First-principles data

Calculations on a randomly substituted solid solution of La3Ir0.5Ta0.5O7 [Cmcm, no. 63] with HSE06 yield a calculated E_gap of 1.61 eV.

With r2SCAN, we obtain for a vacancy–hydrogen defect pair (V_O–H_i) in m-ZrO2 (remark: the atom fills the vacancy) a (3+/+) transition level above the valence band of 1.62 eV, a (+/0) donor level above the valence band of 4.07 eV and a (0/-) acceptor level above the valence band of 4.27 eV.

With r2SCAN with HSE06 band edges, we obtain for chlorine on the oxygen site (Cl_O) in orthorhombic Lu2Mo3O12 (position 8d, fractional coordinates 0.17, 0.36, 0.21, growth limit with the lowest E_form for this defect) a formation energy with the Fermi level at midgap of 0.50 eV.

With r2SCAN, we obtain for ScCoSi [Pnma, no. 62] a magnetization M of 0.00 Bohr magnetons per atom.

Calculations on Sb vacancy in BiSnSbO6 [P-31c] (in the growth that favours it most) with r2SCAN with HSE06 band edges yield an E_f(q = +3, EF = E_VBM) of 7.75 eV, an E_f(q = +2, EF = E_VBM) of 7.10 eV, an E_f(q = 0, EF = E_VBM) of 7.86 eV, an E_f(q = -1, EF = E_VBM) of 8.81 eV, an E_f(q = -2, EF = E_VBM) of 9.76 eV and an E_f(q = -3, EF = E_VBM) of 10.92 eV.

Calculations on a (011) slab of YAM (Y4Al2O9) (terminated by a half-occupied layer of O over a half-occupied layer of O and Al, from the bulk band edges) with r2SCAN yield a CBM depth below vacuum of 1.52 eV.

With r2SCAN with HSE06 band edges, we obtain for interstitial barium (Ba_i) in BaSr3F8 [Pm-3m, no. 221] a (2+/+) double donor level above the valence band of 7.17 eV and a (2+/+) double donor level below the conduction band of 1.45 eV.

With HSE06, we obtain for a (100) slab of Co2(OH)3Cl [C2/m, no. 12] (terminated by O2H2 over 2 Co, from the bulk band edges) an IP of 6.26 eV.

With r2SCAN, we obtain for the (001) surface of TiAu [P4/mmm] (ending in half a plane of Au over Ti) an E_vac − EF of 4.32 eV.

With r2SCAN with HSE06 band edges, we obtain for a missing gallium atom (V_Ga) in Sr2LaGaO5 [Fmmm, no. 69] (remark: further charges may be stable) a (+/0) donor level above the valence band of 0.66 eV, a (+/0) donor level below the conduction band of 4.33 eV, a (0/-) acceptor level above the valence band of 0.85 eV, a (0/-) acceptor level below the conduction band of 4.14 eV, a (-/3-) transition level above the valence band of 1.61 eV and a (-/3-) transition level below the conduction band of 3.38 eV.

With r2SCAN with HSE06 band edges, we obtain for C on P's site in luzonite-type InGa3P4 [P-43m] (in the growth that favours it most) a formation energy with the Fermi level at midgap of 1.71 eV.

With r2SCAN+rVV10, we obtain for UOBr2 [Cm, no. 8] an energy above hull (E_hull) of 3 meV/atom, a cohesive energy per atom of 5.35 eV/atom, a mass per unit volume of 7.24 g/cm3 and a formation energy with SOC of -2.401 eV/atom. As measured, UOBr2 (phase not stated) has a formation enthalpy of -973.6 kJ/mol (298 K).

Calculations on hydrogen in an interstitial position (H_i) in Ca2TiO4 [Pnma, no. 62] (in the growth environment that most promotes this defect) with r2SCAN with HSE06 band edges yield a formation energy with the Fermi level at midgap of 0.99 eV.

With HSE06, we obtain for a (110) slab of Sr5Al2As6 [Pbam, no. 55] (terminated by Al over As, from the bulk band edges) a CBM depth below vacuum of 3.69 eV.

Calculations on sulfur on the phosphorus site (S_P) in LaZnPO [P4/nmm, no. 129] with r2SCAN with HSE06 band edges yield a (+/0) donor level above the valence band of 1.43 eV and a (+/0) donor level below the conduction band of 0.01 eV.

Calculations on a neutral missing calcium atom (V_Ca) in Ca10(O2)(PO4)6 [P-3, no. 147] (Wyckoff 2d, x = 1/3, y = 2/3, z = 0.52, calcium-rich growth) with r2SCAN yield an E_f of 8.36 eV.

With r2SCAN, we obtain for a (100) slab of FeB-type NdPt (terminated by Pt over Nd) an E_vac − EF of 3.76 eV.

With r2SCAN+rVV10, we obtain for Na3NpI7 [Cm] a nearest-neighbour bond length d(Na–I) of 2.96 Å and a nearest-neighbour bond length d(Np–I) of 3.00 Å.

Calculations on a (001) slab of Co6GaAl5 [Cmmm, no. 65] (terminated by a half-occupied layer of GaAl2 over 3 Co) with r2SCAN yield a magnetic moment within the atomic spheres of the uppermost Co atoms of 1.10 Bohr magnetons.

Calculations on a (20-1) slab of Sr2Sb2O2S3 [C2/m, no. 12] (terminated by S over Sb, from the bulk band edges) with HSE06 yield a CBM depth below vacuum of 3.07 eV.

Calculations on a (001) slab of Ba2YbCu3O7 [Pmmm, no. 47] (terminated by Ba over O) with r2SCAN yield an E_vac − EF of 1.87 eV.

With r2SCAN, we obtain for a neutral missing indium atom (V_In) in NdRhIn5 [P4/mmm, no. 123] (1c site (0.5, 0.5, 0), under In-rich conditions) a formation energy without structural relaxation of 1.28 eV and a ΔM_tot (excluding 4f moments) of 0.0 Bohr magnetons.

With r2SCAN with HSE06 band edges, we obtain for magnesium on the thulium site (Mg_Tm) in Tm6UO12 [R-3, no. 148] a number of unpaired spins in the +1 charge state (4f electrons not counted) of 0.00, a number of unpaired spins in the 0 charge state (4f electrons not counted) of 1 and a number of unpaired spins in the -1 charge state (4f electrons not counted) of 0.00.

Calculations on a (10-10) slab of hexagonal LaBr3 (terminated by Br over Br and La, from the bulk band edges) with HSE06 yield a CBM depth below vacuum of 3.24 eV.